Computed values

optB88-vdW//r2SCAN+rVV10 predicts that the reaction O-H* + Cu(hfac)2 → O-Cu(hfac)* + Hhfac (Cu(hfac)2 = bis(hexafluoroacetylacetonato)copper) at a full inhibitor layer of (dimethylamino)trimethylsilane (bound by SiMe3(NMe2) + H* → SiC3H9* + C2H7N; 2.8 per nm²) on amorphous SiO2 with 4.1 OH per nm² (1.45 nm² cell) (remark: not checked against measurements; crowded by its periodic images; one patch of a glass that a learned potential made; the slab has a lower form) has a reaction barrier from the adsorbed state of 2.19 eV.
optB88-vdW//r2SCAN+rVV10 predicts that the reaction SiC4H10* + SiC4H9* + H* → Si2C4H11* + C4H9* at a full inhibitor layer of butylsilane (bound by SiH3(nBu) → SiC4H10* + H2; 6.3 per nm²) on bare Ru(0001) surface (surface cell area 1.57 nm²) (remark: r2SCAN+rVV10 missed its lab check on layers' densities and losses) has an activation barrier of 2.40 eV.
ωB97M-V//r2SCAN+rVV10 predicts that the reaction O-H* + Si3H8 → O-SiH2(SiH3)* + SiH4 on amorphous HfO2 with 6.7 OH per nm² (1.19 nm² cell) (remark: r2SCAN+rVV10 missed its lab check on barriers; one patch of a glass that a learned potential made) has a reaction barrier from the adsorbed state of 1.20 eV and an E_TS relative to the separated reactants of 0.32 eV.
rev-vdW-DF2//r2SCAN+rVV10 predicts that the reaction O-H* + MoCl5 → O-MoCl4* + HCl on hydroxylated rutile SnO2(110), with 4.7 terminal OH and 4.7 bridging OH per nm² (1.29 nm² cell) (remark: r2SCAN+rVV10 missed its lab check on barriers; includes a surface proton's move; other bonds change too; sensitive to the slab's thickness; the saddle may be that of another motion) has a reaction barrier from the adsorbed state of 0.77 eV.
ωB97M-V//r2SCAN+rVV10 predicts that the reaction Ru(chd)(CO)2* + H2 → Ru(chd)(CO)2(H2) (which leaves the surface) on β-Si3N4(0001) with 6.0 OH and 6.0 NH per nm², carrying the product of Ru(chd)(CO)3 → Ru(chd)(CO)2* + CO (surface cell area 1.50 nm²) (remark: not checked against measurements; the reference surface relaxed to a lower form; the slab has a lower form) has a reaction barrier from the adsorbed state of 0.43 eV, an E_TS relative to the separated reactants of 0.33 eV, a reaction energy from the separated reactants to the adsorbed products of -0.36 eV, an overall reaction energy, separated reactants to separated products of 0.27 eV and a byproduct desorption energy, E_des of 0.62 eV.
rev-vdW-DF2//r2SCAN+rVV10 predicts that the reaction Si-H* + GeCl4 → Si-Cl* + GeHCl3 on Si0.5Ge0.5(100)-2×1 surface with one hydrogen atom bonded to each end of every dimer (surface cell area 1.22 nm²) (remark: r2SCAN+rVV10 missed its lab check on barriers; one random arrangement of the alloy) has a reaction barrier from the adsorbed state of 1.14 eV and an E_TS relative to the separated reactants of 0.82 eV.
rev-vdW-DF2//r2SCAN+rVV10 gives the reaction Hf(MeCp)2Me2 → C14H19Hf* + H* (by C-H scission, on the surface's metal atoms; Hf(MeCp)2Me2 = dimethylbis(methylcyclopentadienyl)hafnium) on clean TiN(100) surface (surface cell area 1.78 nm²) (remark: r2SCAN+rVV10 missed its lab check on barriers) a reaction barrier from the adsorbed state of 1.54 eV and an E_TS relative to the separated reactants of 0.56 eV.
optB88-vdW//r2SCAN+rVV10 predicts that the reaction O-H* + Ru(EtCp)(dmpd) → O-Ru(EtCp)* + Hdmpd (Ru(EtCp)(dmpd) = (2,4-dimethylpentadienyl)(ethylcyclopentadienyl)ruthenium) on native oxide of molybdenum, modeled as amorphous MoO3 with 4.1 OH per nm² (surface cell area 1.46 nm²) (remark: r2SCAN+rVV10 missed its lab check on barriers; an electron probably moves on adsorption; from a constrained structure, not a true saddle; its electronic state is in doubt; one patch of a glass that a learned potential made; the adsorbed molecule is an ion) has a reaction barrier from the adsorbed state of 0.92 eV.